First-principles data

1. ordered Sr₁.₅Ca₀.₅ScAg₄Ge₃ [Fmm2, No. 42]: DFT (r2SCAN) average distance from Sr to its 12 nearest neighbors 3.365 Å
2. ordered Ba₀.₅Sr₀.₅PtTe [Imm2, No. 44]: DFT (r2SCAN) average distance from Sr to its 12 nearest neighbors 3.487 Å
3. SrCaAu₃Ag [C2, No. 5]: DFT (r2SCAN) average distance from Sr to its 12 nearest neighbors 3.344 Å, average distance from Ca to its 12 nearest neighbors 3.284 Å
4. SrEu₃Mg₄Bi₈ [Amm2, No. 38]: DFT (PBEsol) average distance from Sr to its 12 nearest neighbors 3.582 Å